DFT results

LuInC3N6 (R3) was studied in WC (remark: doubtful: it includes the strain energy of another functional's geometry), where its ΔHf equals -0.33 eV/atom.
Within r²SCAN, CaNiN (P42/mmc) is found to have a ΔHf of -0.76 eV/atom.
RbInI4O12 (C2) was studied in GGA-PBEsol, where its ΔHf equals -0.80 eV/atom.
Within MACE-MPA-0 (machine-learned potential), Hf3NbMn4 (Pmmm) is found to have a ΔHf of -0.19 eV/atom.
Within WC, NiAg8In5 (Amm2) (remark: doubtful: it includes the strain energy of another functional's geometry) is found to have a ΔHf of 0.00 eV/atom.
Within LDA, CsVI6 (F-43m) is found to have a ΔHf of -1.24 eV/atom.
Y4CdAuZn2 (Pmm2) was studied in r²SCAN, where its ΔHf equals -0.54 eV/atom.
Within HSE06, Fr2NaLiS2 (P-4m2) is found to have a ΔHf of -1.12 eV/atom.
Ni6AgAuZn4 (I4/mmm) was studied in HSE06 (remark: doubtful: it includes the strain energy of another functional's geometry), where its ΔHf equals -0.09 eV/atom.
Within r²SCAN, Ni6CuAu (P2/m) is found to have a ΔHf of 0.10 eV/atom.
RuTi3Al4 (P4/mmm) was studied in r²SCAN, where its ΔHf equals -0.47 eV/atom.
Within r2SCAN+SOC, MoPt4 (I4/mmm) (remark: doubtful: it includes the strain energy of another functional's geometry) is found to have a ΔHf of -0.20 eV/atom.